Compound  Case  Functional  Remark  BE(N 1s) relative to E_vac of the surface prior to adsorption (single-line experimental calibration) [eV]  N 1s relative binding energy (substrate line set to zero) [eV]  ΔBE_initial(N 1s) vs. substrate peak [eV]  Final-state contribution to the N 1s core-level shift relative to the substrate peak [eV]
β-Si3N4(0001) with 6.0 OH and 6.0 NH per nm²  surface N atom (bonded to 2 H and 2 Si; donating 2 H bonds to O; 1.3 Å below the adsorbate-free surface's top heavy atom) beside intact adsorbed ZrCl4, coverage 0.67 per nm²  r2SCAN ΔSCF on r2SCAN+rVV10 geometries  its lab check passed, but had no case like this; the surface is metastable, as it has a lower form; a bond of the surface opens  405.85  3.02  2.39  0.63